First-principles data

Compound  Space group  System  Theory  DOS near E_F (about ±0.4 eV) [states/eV per atom]
Hf4C2AsTe  P-6m2  -  optPBE-vdW  0.337
trigonal Sr3NbTi2O9  P-3m1  -  BLYP  0.188
hexagonal Ta4AuC2P  P-6m2  neutral gold on the tantalum site (site 1 of 2), 32 atoms per supercell  DFT (PBEsol)  0.419
hexagonal Hf4C3Ge  P6_3/mmc  neutral hafnium vacancy (6-fold site), 48 atoms per supercell  WC  0.220